DFT results

Task: estimate the DFT-r2SCAN result for cubic Ta<sub>6</sub>AlSn [Pm-3].
Answer: volume 18.0 Å³/atom

Task: estimate the DFT-r2SCAN result for hexagonal Zr<sub>4</sub>C<sub>2</sub>AsSe [P-6m2].
Answer: volume 16.5 Å³/atom

Q: What does vdW-DF-C09 give for rhombohedral CdPbS<sub>2</sub> [R3m]?
A: The volume is 29.3 Å³/atom.

Q: What does DFT-PBEsol give for trigonal ordered Ba<sub>0.5</sub>Sr<sub>0.5</sub>AgSb [P-3m1]?
A: The volume is 28.8 Å³/atom.